Computed values

Calculations on the CH2OH/Rh(100) adsorption system with rev-vdW-DF2 yield a Bader charge on the adsorbate (net) of -0.06 e, a ΔΦ (after minus before adsorption) at one adsorbate per 1.16 nm² of -0.38 eV and a harmonic ν_max of the adsorbate of 3458 cm-1.

With rev-vdW-DF2, we obtain for atomic I adsorbed on Co/Si-terminated CoSi(100) precovered with 1.3 iPr-amd per nm² (1.56 nm² cell, iPr-amd: N,N'-diisopropylacetamidinate) a Bader charge on the adsorbate (net) of -0.40 e, a ΔWF on adsorption of 0.17 eV and a harmonic ν_max of the adsorbate of 101 cm-1.

With rev-vdW-DF2, we obtain for TaF5 adsorbed on aluminum-terminated Al3Ta(110) after deposition of 17.2 at./nm² of aluminum (periodic surface cell of 1.4 square nanometres) a Bader charge on the adsorbate (net) of -1.67 e, a ΔWF on adsorption of 0.61 eV and a harmonic ν_max of the adsorbate of 618 cm-1.

With rev-vdW-DF2, we obtain for CHOH adsorbed on Si-terminated HfSi(210) (axes b < c < a) a Bader charge on the adsorbate (net) of -1.23 e, a ΔΦ (after minus before adsorption) at one adsorbate per 1.07 nm² of -0.39 eV and a harmonic ν_max of the adsorbate of 3556 cm-1.